Simulation summary

- the reaction N(CH3)2* → CH3NCH2* + H* on Si/Ti-terminated C54-TiSi2(131) (axes a < b < c): rev-vdW-DF2 (remark: this method missed its lab check) forward barrier Ea,fwd, referenced to the adsorbed reactant 1.08 eV
- conversion of the ring species cyclo[CH(CH3)CH2CH2CH2CH2]* to cyclo[C(CH3)CH2CH2CH2CH2]* with release of H* onto Rh(211): r2SCAN+rVV10//rev-vdW-DF2 (remark: the same calculation in rev-vdW-DF2 missed its lab check; the slab's lower magnetic state isn't used) forward barrier Ea,fwd, referenced to the adsorbed reactant 0.31 eV, ETS − E(gas-phase reactant) -0.78 eV
- AlCl2F* → AlCl2* + F* on Al/Ni-terminated NiAl(110): optB88-vdW//rev-vdW-DF2 (remark: the same calculation in rev-vdW-DF2 missed its lab check) forward barrier Ea,fwd, referenced to the adsorbed reactant 0.68 eV, ETS − E(gas-phase reactant) -1.16 eV
- the reaction BC* → B* + C* on Ru/Si-terminated CsCl-type RuSi(110): RPBE//rev-vdW-DF2 (remark: the surface itself rearranges) forward barrier Ea,fwd, referenced to the adsorbed reactant 1.35 eV
- (CH3)3CNH2* dissociation into CH3C(CH3)CH3* + NH2* on the nitrogen-terminated (10-11) surface of ε-TaN: rev-vdW-DF2 (remark: this method missed its lab check; further bonds break past the saddle) forward barrier Ea,fwd, referenced to the adsorbed reactant 1.18 eV, ETS − E(gas-phase reactant) -0.78 eV
- cyclo[CH(SiCl3)CHCHCHCH]* → C5H5* + SiCl3* on the Si-terminated (011) surface of MnP-type RhSi (b < a < c): rev-vdW-DF2 (remark: this method missed its lab check) forward barrier Ea,fwd, referenced to the adsorbed reactant 1.63 eV, ETS − E(gas-phase reactant) -0.11 eV
- the reaction cyclo[CH(SiCl)CHCHCHCH]* → cyclo[CH(Si)CHCHCHCH]* + Cl* on Co/Si-terminated CoSi(100): RPBE//rev-vdW-DF2 (remark: the saddle has no imaginary mode on a rigid slab; the saddle is mainly another motion than the bond's breaking) forward barrier Ea,fwd, referenced to the adsorbed reactant 0.44 eV
- Ir(C2H5)(CO)3* → Ir(C2H4)(CO)3* + H* on Al/Ir-terminated IrAl(110): RPBE//rev-vdW-DF2 forward barrier Ea,fwd, referenced to the adsorbed reactant 1.08 eV
- conversion of the ring species cyclo[C(CH2CH2)CHCHCHCHCH]* to cyclo[C(CHCH2)CHCHCHCHCH]* with release of H* onto Ru(10-15): optB88-vdW//rev-vdW-DF2 (remark: the same calculation in rev-vdW-DF2 missed its lab check) forward barrier Ea,fwd, referenced to the adsorbed reactant 0.50 eV
- bond scission of adsorbed CH3NH2 that gives CH3NH* and H* on molybdenum (111): optB88-vdW//rev-vdW-DF2 (remark: the same calculation in rev-vdW-DF2 missed its lab check) forward barrier Ea,fwd, referenced to the adsorbed reactant 0.80 eV, ETS − E(gas-phase reactant) -0.48 eV
- reaction Ti(N(CH3)2)(Cp)* → Ti(N(CH3)2)* + (Cp)* on Al-terminated γ-TiAl(110): optB88-vdW//rev-vdW-DF2 (remark: the same calculation in rev-vdW-DF2 missed its lab check) forward barrier Ea,fwd, referenced to the adsorbed reactant 2.02 eV
- Mo(NH2)(OH)* → MoO(NH2)* + H* on the Mo/N-terminated β-Mo2N(001) surface: r2SCAN+rVV10//rev-vdW-DF2 (remark: the same calculation in rev-vdW-DF2 missed its lab check; the program warned about an electronic state) forward barrier Ea,fwd, referenced to the adsorbed reactant 0.83 eV